InHfSbS5 in P2_1/m / DFT (r2SCAN) / density: 4.83 g/cm³ / energy above competing phases: 15 meV/atom / cohesive energy: 4.26 eV/atom
Zn2AlPN4 in Pc / r²SCAN+rVV10 / density: 4.91 g/cm³ / cohesive energy: 4.65 eV/atom
FeScO3 in P63/mmc / r²SCAN+U / gain of a spin spiral over the lowest collinear order: 14.8 meV per magnetic atom / twist of the spin spiral: 725 ° per nm / period of the spin spiral: 5 Å / angle from collinear of the spiral's nearest spins that turn: 60 °
Ba4TiIr2O12 in R-3m / hybrid DFT (HSE06) / calculated least direct gap: 1.89 eV
zirconium oxysulfide (ZrOS) in P2_13, (201) surface / r²SCAN+rVV10 / surface energy: 1.30 J/m2
VSI in P21/m, (102) surface / r²SCAN+rVV10 / surface energy: 0.26 J/m2
BiCrGeO5 in Pbam / DFT (r2SCAN) / energy of formation: -1.88 eV/atom
NiTi2Te4 in P-3m1 / r²SCAN+rVV10 / volume: 23.1 Å³/atom
AlSiO2N in Cc / DFT (r2SCAN) / net moment: 0.00 μB/atom
ScGaAl2O6 in Cm, (010) surface / DFT (r2SCAN) / surface energy: 1.88 J/m2
cuprous ferrite (CuFeO2) in Pc / r²SCAN+U / energy of formation: -1.13 eV/atom; vs experiment: CuFeO2 (R-3m): formation enthalpy -127.3 kcal/mol (single crystal, 298 K)
HBO2 in P32 / r²SCAN+rVV10 / bulk modulus: 131 GPa
HoCoFeCl7 in P-1 / r²SCAN+U+rVV10 / volume: 25.9 Å³/atom
CuGa2Si2 in P-3m1 / PET-MAD, harmonic, on a structure that the potential relaxed and DFT didn't / lowest optical phonon at Γ (negative if imaginary) by a learned potential: 10 cm⁻¹ / highest phonon at Γ without the LO shift by a learned potential: 504 cm⁻¹ / lowest phonon among the waves that double the cell (negative if imaginary) by a learned potential: 4 cm⁻¹ / most imaginary phonon (negative, or 0 if there is none) by a learned potential: 0 cm⁻¹ / top of the phonon spectrum by a learned potential: 504 cm⁻¹ / mean phonon frequency by a learned potential: 218 cm⁻¹
V2TeSe3 in Pm / PBEsol+DMFT at 600 K with a fixed double counting, paramagnetic / paramagnet's gap by DMFT: 0.0 eV / mass enhancement by DMFT: 2.10 / electronic heat capacity coefficient γ by DMFT, per formula unit: 44.2 mJ/(mol K²) / instantaneous local moment by DMFT: 2.03 μB / lasting local moment by DMFT: 1.00 μB
copper niobium sulfide (Cu3NbS4) in I-4 / hybrid DFT (HSE06) / calculated least direct gap: 2.45 eV
YMnC in Pnma / DFT (PBEsol) / net moment: 0.00 μB/atom
BaAu2NbS4 in Cm / DFT (r2SCAN) / density: 6.42 g/cm³ / energy above competing phases: 41 meV/atom / cohesive energy: 4.50 eV/atom / states at Fermi level: 0.13 per eV per atom
La3NiO4 in Cmmm / DFT (r2SCAN) / volume: 20.6 Å³/atom
ferroelectric tin thiohypodiphosphate / DFT (r2SCAN) / density: 3.31 g/cm³ / energy above competing phases: -31 meV/atom / cohesive energy: 3.52 eV/atom; vs experiment: density 3.54 g/cm³ (298 K)
SrLa2CuO5 in C2/m / DFT (r2SCAN) / largest atomic moment: 0.45 μB / magnetisation: 0.00 T / lead of parallel spins over the best other order: -76 meV per magnetic atom
V3O4 in I4_1/amd / DFT (r2SCAN) / largest altermagnetic splitting: 0.16 eV / mean altermagnetic splitting: 0.031 eV
β-tin selenide / vdW-DF3-opt2 / density: 6.18 g/cm³ / energy above competing phases: 7 meV/atom; vs experiment: SnSe (orthorhombic, Pnma): density 6.18 g/cm³
MnRu3Si4 in R3, double counting: fixed, bands: pbesol, kelvin: 600 / PBEsol+DMFT at 600 K with a fixed double counting, paramagnetic / paramagnet's gap by DMFT: 0.0 eV / mass enhancement by DMFT: 2.49 / electronic heat capacity coefficient γ by DMFT, per formula unit: 39.0 mJ/(mol K²) / lasting local moment by DMFT: 1.73 μB / instantaneous local moment by DMFT: 2.47 μB